Simulation summary

* PdTe₂ [Pa3̄]: PET-OMat-S (machine-learned potential) formation energy -0.31 eV/atom; vs experimental value: PdTe2 (P-3m1): formation enthalpy = -75.75 kJ/mol (298.15 K, solution calorimetry)